DFT results

Within revPBE, ordered Cd0.75Hg0.25O (space group Pm-3m) is found to have a mean density of states in a window of roughly ±0.4 eV centred on EF of 0.083 states/eV per atom.
ordered Ta0.5Nb0.5N (space group P-6m2) (62% unlike-species pairs, P-6m2 ordering) was studied in rev-vdW-DF2, where its mean density of states in a window of roughly ±0.4 eV centred on EF equals 0.092 states/eV per atom.
Within DFT-LDA, Te (space group Cmmm) is found to have a mean density of states in a window of roughly ±0.4 eV centred on EF of 0.581 states/eV per atom.
TiPtSi2 (space group Pmmm) (-3.6% uniaxial strain along [010]) was studied in DFT (PBE), where its mean density of states in a window of roughly ±0.4 eV centred on EF equals 0.541 states/eV per atom.
Within DFT (PBEsol), TaTi3Zn2Si2 (space group Cmme) is found to have a mean density of states in a window of roughly ±0.4 eV centred on EF of 0.645 states/eV per atom and an E − E(Fmm2 ordering) of -4.241 meV per atom.
Within DFT (PBE), PtAg6CuAl8 (space group Pmmm) (constrained to the PtNi6CuAl8 lattice) is found to have a mean density of states in a window of roughly ±0.4 eV centred on EF of 0.169 states/eV per atom.
Ti3Cu2Al (space group Pmmn) was studied in r2SCAN meta-GGA, where its mean density of states in a window of roughly ±0.4 eV centred on EF equals 0.535 states/eV per atom.
CsK2 (space group P63/mmc) was studied in PW91, where its mean density of states in a window of roughly ±0.4 eV centred on EF equals 0.849 states/eV per atom.
WMo2ReS8 (space group P3m1) (+2% biaxial strain in the (0001) plane) was studied in optB88-vdW (remark: doubtful: the average over energy may be far from the value at the Fermi level itself, and can even change the other way), where its mean density of states in a window of roughly ±0.4 eV centred on EF equals 0.259 states/eV per atom.
HfMoSe4 (space group P-3m1) (+1.5% equibiaxial strain in (0001), other strain components zero) was studied in optB88-vdW, where its mean density of states in a window of roughly ±0.4 eV centred on EF equals 0.190 states/eV per atom.
rhombohedral Bi was studied in PBE+D3 (remark: doubtful: the k-mesh, or the interpolation on it, may be too coarse), where its mean density of states in a window of roughly ±0.4 eV centred on EF equals 0.203 states/eV per atom.
Zr2CN (space group P3m1) was studied in DFT (PBEsol), where its mean density of states in a window of roughly ±0.4 eV centred on EF equals 0.245 states/eV per atom and its E − E(P-3m1 ordering) equals -15.41 meV per atom.